Calculated properties

Rb2NiPdF6 [P4/mmm] by DFT-HSE06 => formation enthalpy -2.34 eV per atom
Sb2Te2S [P-3m1] by r2SCAN+rVV10 => calculated E_gap 0.33 eV
CsAgH2 [Immm] by DFT-r2SCAN => average volume per atom 22.8 Å^3/atom
VWC2 [P63/mmc] by DFT-PBE => maximum atomic magnetic moment μ_max 0.47 μB, volume magnetization μ_0M 0.00 T, abs(P(E_F)) 0.0 %, magnetic energy difference ΔE = E_other − E_FM (lowest-energy other order) -9 meV per magnetic atom
MnFeO(BO3) [Pnma] by r2SCAN+U => average volume per atom 10.2 Å^3/atom
Na2LiCuS2 [P-42m] by r2SCAN+rVV10 => calculated E_gap 1.48 eV
ordered CaGe0.5Si0.5N2 [Pc] by DFT-r2SCAN => magnetization M 0.00 μ_B/atom
Si3As4Te3 [R3m] by DFT-HSE06 => calculated E_gap 1.36 eV
Li2MnN2 [I-4] by DFT-HSE06 => calculated E_gap 1.02 eV
CsRbTe [Pnma] by r2SCAN+rVV10 => volumetric mass density 4.02 g/cm3, energy above the lowest-energy combination of other phases -22 meV atom⁻¹, crystal binding energy relative to isolated atoms 2.62 eV per atom
FeAu3Cl6 [R-3] by r2SCAN+rVV10 => formation enthalpy -0.63 eV per atom
Ba4PbBi2O10 [I4/mmm] by DFT-r2SCAN => formation enthalpy -2.07 eV per atom
Tl2CdSnSe4 [I-42m] by r2SCAN+rVV10, under hydrostatic pressure => bulk modulus under hydrostatic pressure 31 GPa
Cs4SrSn3Se9 [R3] by DFT-PBE => magnetization M 0.00 μ_B/atom
CoIBr [I212121] by r2SCAN+U+rVV10 => magnetization M 0.00 μ_B/atom
SiC [Cmc21] by DFT-HSE06 => calculated E_gap 3.45 eV [lab value: SiC (4H, P63mc): band gap = 3.27 eV (indirect)]